Within LAK on r²SCAN geometries, a Zn atom (bonded to 4 O; 2.56 Å from the defect) at interstitial H (charge -1; as H on metal; nearest metals Ga at 1.7 Å, Zn at 1.8 Å, Zn at 2.6 Å, In at 3.0 Å and Ga at 3.1 Å) in a-InGaZnO₄ (cooling rate 270 K/ps) (remark: such values missed their lab check; a learned potential made the glass; usually not the lowest form at this charge) is found to have a quadrupole coupling C_Q of ⁶⁷Zn of 16.0 MHz.
Within r²SCAN on rescaled PBEsol geometries, a freestanding 1.76-nm-thick (100)-oriented thin film of Pt (Fm3̄m) (number of atomic layers N = 9) (remark: not checked against measurements) is found to have an excess energy over the bulk crystal (0 K) of 0.222 eV/atom and an excess energy per nominal surface area (0 K) of 2.06 J/m².
the gas-phase ion-pair formation e⁻ + C3F6 → CF2CFCF2⁺ + F⁻ + e⁻ (parent molecule: hexafluoropropene) was studied in ωB97M-V//ωB97X-D3(BJ) (remark: not checked against measurements), where its thermochemical threshold energy at 0 K equals 9.45 eV.
Within GGA-PBEsol, (Al + Cl)-doped rutile TiO₂ (16-f.u. cell, 1 Ti replaced with Al, 1 O replaced with Cl) (lowest-energy configuration found, relaxed at zero stress, space group Cm, ideal rutile axes a ≤ b, single domain, clamped, 0 K) (remark: the same calculation in r2SCAN+rVV10 missed its lab check; the rutile cell can't hold a distortion that may lower it; a very soft mode makes the permittivity uncertain along one axis; the cell is polar, so this may be a frozen ferroelectric's response; undoped rutile TiO2 comes out much too soft) is found to have a lowest principal static permittivity of 49.6, a middle principal static permittivity of 174 and a highest principal static permittivity of 473.
the isolated neutral Co–Ag diatomic system (lowest-energy electronic state found) was studied in scalar-relativistic r²SCAN, where its energy of the next electron configuration found above the lowest (0.3 Å apart) equals 0.49 eV, its energy of the next electron configuration found above the lowest (0.45 Å apart) equals 0.52 eV, its energy of the next electron configuration found above the lowest (0.6 Å apart) equals 0.06 eV, its energy of the next electron configuration found above the lowest (0.7 Å apart) equals 0.17 eV, its energy of the next electron configuration found above the lowest (0.8 Å apart) equals 0.19 eV and its energy of the next electron configuration found above the lowest (0.9 Å apart) equals 0.13 eV.
the gas-phase dissociation Ru(PhEt)(C4H6) → Ru(C4H6) + PhEt (PhEt: ethylbenzene, ligand: butadiene) was studied in r²SCAN-D4//ωB97X-D3(BJ) (remark: not checked against measurements), where its bond dissociation energy at 0 K equals 3.18 eV.
Within transition-state theory on r²SCAN+rVV10, the etch step *OH + *OH → *O + H2O(g) (H2O forming from OH and a neighbouring OH; once the site has reacted with 2 HCl) on bare anatase TiO2(101) (1.16 nm² cell) (remark: not checked against measurements; the initial surface may have a lower form; the products lie above the transition state) is found to have a log10 of the rate constant of crossing the barrier in s⁻¹ (25 °C) of 0.1, a log10 of the rate constant of crossing the barrier in s⁻¹ (250 °C) of 5.3 and a log10 of the rate constant of crossing the barrier in s⁻¹ (600 °C) of 8.1.
an isolated pair of neutral I and W atoms (lowest electronic state found, spin-unrestricted) was studied in scalar-relativistic r²SCAN (remark: spin-contaminated, so the true ground state's may differ), where its net number of unpaired spins (0.45 Å apart) equals 1 and its net number of unpaired spins (0.5 Å apart) equals 1.
HMe-amd adsorbed on Co(0001) (HMe-amd: N,N'-dimethylacetamidine) was studied in optB88-vdW//rev-vdW-DF2 (remark: the same calculation in rev-vdW-DF2 missed its lab check), where its adsorption energy (negative if bound) equals -1.52 eV and its formation energy (against CH4(g), NH3(g) and H2(g)) equals 2.97 eV.
Within r²SCAN molecular dynamics, one impact of a neutral 25 eV Ar atom on chlorinated monoclinic HfO2(-111), with 2.3 terminal Cl and 6.9 bridging Cl per nm² (θ = 0° from the surface normal, impact parameter b = 0.48 Å (Cl, height 1.1 Å) and 1.72 Å (Hf, depth 0.6 Å), T_slab = 0 K, depth = 0 at the topmost host atom, negative above) (remark: one trajectory, not a mean) is found to have a kinetic energy of the slab (at 1.2 fs) of 0.00 eV, a kinetic energy of the slab (at 7.1 fs) of 0.00 eV, a kinetic energy of the slab (at 13 fs) of 0.02 eV, a kinetic energy of the slab (at 19.3 fs) of 0.67 eV, a kinetic energy of the slab (at 23.9 fs) of 4.23 eV and a kinetic energy of the slab (at 29.7 fs) of 12.72 eV.
Within rev-vdW-DF2, the TMGa precursor adsorbed on a bare (100)-oriented TiN substrate (coverage 0.86 × 10¹⁴ cm⁻², molecular state) (remark: the same calculation in r2SCAN+rVV10 missed its lab check) is found to have an adsorption energy (negative if bound) of -1.22 eV.
The initial uptake of MoCl5 after the inhibitor pinacolborane (100 Pa; a full layer wherever it stays) on clean Mo(110) vs. amorphous SiO₂ with 4.1 OH/nm² (gas-phase precursor at a pressure of 10 Pa) was studied in transition-state theory on rev-vdW-DF2//r²SCAN+rVV10 (no better than guessing on published processes) (remark: this method missed its lab check on sticking probabilities; first steps on ideal surfaces, not a film's selectivity; one patch of a glass that a learned potential made; the limits are for a further step that takes 1 s or no time; the slab has a lower form; this approach missed its lab check on selectivity; uptake on Mo(110) is rough; uptake on SiO2 is rough), where its lower limit of log10 of the uptake rate on Mo(110) over that on SiO2 (250 °C) equals -3.6, its lower limit of log10 of the uptake rate on Mo(110) over that on SiO2 (550 °C) equals -5.1, its upper limit of log10 of the uptake rate on Mo(110) over that on SiO2 (250 °C) equals 2.0 and its upper limit of log10 of the uptake rate on Mo(110) over that on SiO2 (550 °C) equals -2.5.
An In atom (bonded to 6 O; 2.79 Å from the defect) at interstitial H (charge -1; as a hydroxyl; nearest metals In at 2.6 Å, In at 2.6 Å, Zn at 2.7 Å, In at 2.8 Å and In at 2.8 Å) in amorphous indium gallium zinc oxide with an atomic ratio of In:Ga:Zn = 4:1:1 was studied in HSE06 on r²SCAN geometries (remark: such values missed their lab check, which had only other elements; a learned potential made the glass; metals trap two of the electrons, and in HSE06 such forms are almost never as stable as charge +1), where its quadrupole coupling C_Q of ¹¹⁵In equals -118 MHz.
the gas-phase reaction GaF3(thf) → GaF3 + THF (thf: tetrahydrofuran) was studied in a collision-limit estimate on r²SCAN-D4//PBE0-D3(BJ) (remark: not checked against measurements), where its log10 of an upper bound on the high-pressure rate constant in s⁻¹ (200 °C) equals 2.4, its log10 of an upper bound on the high-pressure rate constant in s⁻¹ (300 °C) equals 5.1 and its log10 of an upper bound on the high-pressure rate constant in s⁻¹ (400 °C) equals 6.9.
The point defect Bᵢ in 4H-SiC (P6₃mc) (4H structure, charge state +1, defect density 1e20 cm^-3, orientationally averaged, electron-phonon scattering not included) was studied in r²SCAN + T-matrix and Boltzmann transport (remark: this method missed its lab check on dopants that give free carriers; the defect's scattering is probably a little low), where its lattice thermal conductivity at 200 K equals 523 W/(m K), its lattice thermal conductivity at 400 K equals 184 W/(m K) and its lattice thermal conductivity at 600 K equals 117 W/(m K).
a substitutional chlorine impurity (Cl_O) in amorphous In-Ga-Zn-O of composition In:Ga:Zn = 1:1:2 (O site originally coordinated by two Zn at 1.97 and 2.07 Å and two In at 2.13 and 2.29 Å) was studied in r²SCAN (remark: a learned potential made the glass; not checked against measurements; one site in one model), where its reaction energy of filling the O vacancy (negative if favourable) (from ½Cl2, charge 0 when empty and +1 when filled, Fermi level at the conduction band minimum) equals -2.30 eV and its reaction energy of filling the O vacancy (negative if favourable) (from ½Cl2, charge +2 when empty and +1 when filled, Fermi level at the conduction band minimum) equals -2.69 eV.
The point defect Znᵢ in GaAs (charge +2, defect conc. 1E20 cm-3, w/o free-carrier scattering) was studied in PBEsol (partly with r²SCAN force constants) + T-matrix and Boltzmann transport (remark: the same calculation in r2SCAN missed its lab check on dopants that give free carriers; the defect's scattering is probably a little low), where its reduction of the lattice thermal conductivity at 300 K equals 41 % and its added thermal resistivity at 300 K equals 20 m K/kW.
Within PBE0-D3(BJ), the gas-phase reaction As(NEt2)3 → AsH(NEt2)2 + EtN=CHMe is found to have a magnitude of the transition state's imaginary frequency of 345 cm-1, a C-H distance in the transition state (breaking bond) of 2.187 Å, a As-N distance in the transition state (breaking bond) of 2.102 Å and a As-H distance in the transition state (forming bond) of 1.860 Å.
zinc blende Ga₀.₇₅Sc₀.₂₅N doped with 33.3% Al on the cation sites (fully relaxed, single Ga₂₀Al₁₆Sc₁₂N₄₈ SQS) was studied in HSE06 on r²SCAN+rVV10 geometries (remark: not checked against measurements), where its highest filled level relative to the wurtzite phase's (aligned at the anions) equals -0.11 eV and its lowest empty level relative to the wurtzite phase's (aligned at the anions) equals -0.29 eV.
Within r²SCAN+rVV10, In-doped polar orthorhombic HfO₂ (Pca2₁) with In on 12.5% of cation sites and charge-compensating vacancies on 3.12% of O sites (cell and ions relaxed to zero stress, single Hf₂₈In₄O₆₂ SQS cell, single-domain state, 1 along the long axis, 3 along P measured from the fluorite phase) (remark: not checked against measurements) is found to have a piezoelectric constant e33 of -1.19 C/m², a piezoelectric constant e31 of -1.35 C/m², a piezoelectric constant e32 of -1.12 C/m², a piezoelectric constant e15 of -0.12 C/m² and a piezoelectric constant e24 of 0.58 C/m².
an isolated pair of neutral Mg and Ar atoms (lowest electronic state found, positive if the Ar end is positive) was studied in scalar-relativistic r²SCAN, where its dipole moment (2.6 Å apart) equals 2.40 D, its dipole moment (2.8 Å apart) equals 1.81 D, its dipole moment (3 Å apart) equals 1.31 D, its dipole moment (3.25 Å apart) equals 0.84 D, its dipole moment (3.5 Å apart) equals 0.52 D and its dipole moment (3.75 Å apart) equals 0.31 D.
Within CCSD(T)//ωB97X-D3(BJ), gaseous YI2 (name: yttrium diiodide) (remark: not checked against measurements; probably a little low, as the bonds to iodine come out too short) is found to have a vertical electron affinity of 1.64 eV and an anion vertical detachment energy of 1.79 eV.
Within RPBE//rev-vdW-DF2, cyclo[CCH(O)CH₂CH₂CCHCH₂CH]* + O* → cyclo[CCH(O)CH₂CH₂CCHCHCH]* + OH* on Rh(111) (remark: not checked against measurements) is found to have a reaction energy (each species adsorbed separately) of -0.25 eV.
Within scalar-relativistic ωB97M-V, an isolated pair of neutral As and Xe atoms (lowest electronic state found, relative to the separate atoms) (remark: not checked against measurements) is found to have an interaction energy (3.5 Å apart) of 0.066 eV and an interaction energy (3.75 Å apart) of 0.011 eV.
Within transition-state theory on rev-vdW-DF2//r²SCAN+rVV10, Mo(CO)6 adsorbed on a full inhibitor layer of 2,2,6,6-tetramethyl-3,5-heptanedione (enol) (bound by Hthd + OH* → C11H19O2* + H2O; 1.8 per nm²), less one molecule per cell, on amorphous Al2O3 with 7.2 OH per nm² (1.11 nm² cell) (remark: not checked against measurements; one patch of a glass that a learned potential made; the slab has a lower form; with estimated vibrations) is found to have a Arrhenius activation energy of molecular desorption (250 °C) of 0.45 eV, a log10 of the rate constant of molecular desorption in s⁻¹ (150 °C) of 11.1, a log10 of the rate constant of molecular desorption in s⁻¹ (250 °C) of 12.1 and a log10 of the rate constant of molecular desorption in s⁻¹ (350 °C) of 12.8.
Within harmonic transition-state theory on RPBE//rev-vdW-DF2, Co(PF₃)₃(a) → Co(PF₃)₂(a) + PF₃(a) at the Si-terminated CoSi₂(111) surface (remark: no saddle, as the path falls straight to the products) is found to have a log10 of the forward rate constant in s⁻¹ (200 °C) of 7.1, a log10 of the forward rate constant in s⁻¹ (300 °C) of 8.0, a log10 of the forward rate constant in s⁻¹ (400 °C) of 8.7 and a log10 of the backward rate constant in s⁻¹ (300 °C, per site at unit coverages) of -1.1.
Within B3LYP-D4/C-PCM, the third transition state in the aqueous cleavage of the Si-O bond of Si(OH)F2-OSiH3 (a cluster model of SiO2) by HF2⁻ (2 further explicit waters, etchant at 1 mol/L, associative path; at this point: 3 H transfers) is found to have a Si-O distance (bond to the leaving group) of 1.792 Å and a magnitude of the imaginary frequency of 446 cm-1.
Within PBEsol on rescaled r²SCAN geometries, a freestanding 0.88-nm-thick (100)-oriented thin film of CoSi (P2₁3) (16 layers of atoms, each face ending in cobalt and silicon, cut 0.87 Å above the Co/Si layer beneath) (remark: this method missed its lab check on elements' work functions) is found to have a work function of 4.64 eV.
the gas-phase reaction Bi(NEtMe)3 → Bi(NHMe)(NEtMe)2 + C2H4 was studied in PBE0-D3(BJ) (remark: not checked against measurements), where its activation enthalpy at 298 K (one step) equals 242.3 kJ/mol and its activation entropy at 298 K and 1 bar (one step) equals -5 J/(mol K).
Within CCSD(T)//ωB97X-D3(BJ), the gas-phase dissociation Hacnac → CH3NHC(CH2)CHC(O)CH3 + H (parent molecule: 4-methylamino-3-penten-2-one) (remark: not checked against measurements) is found to have a bond dissociation energy at 0 K of 3.88 eV.
Within transition-state theory on r²SCAN+rVV10, MoOCl4 adsorbed on a-Si₂N₂O (NH₂: 1.7 nm⁻², OH: 3.4 nm⁻², NH: 3.4 nm⁻²) (1.18 nm² supercell) (remark: not checked against measurements; one patch of a glass that a learned potential made; the slab has a lower form) is found to have a Arrhenius activation energy of molecular desorption (250 °C) of 1.02 eV, a log10 of the prefactor of molecular desorption in s⁻¹ (250 °C) of 17.1, a log10 of the rate constant of molecular desorption in s⁻¹ (150 °C) of 4.9, a log10 of the rate constant of molecular desorption in s⁻¹ (250 °C) of 7.3, a log10 of the rate constant of molecular desorption in s⁻¹ (350 °C) of 8.9 and a log10 of the rate constant of molecular desorption in s⁻¹ (450 °C) of 10.0.
Within r²SCAN, the point defect Niᵢ in Ni₃Si (Pm3̄m) (remark: this method missed its lab check on diffusion in compounds; uses lower magnetic states in which it wasn't relaxed) is found to have a migration barrier of 0.22 eV and an activation energy of diffusion, formation plus migration (stoichiometric crystal at 300 °C) of 3.82 eV.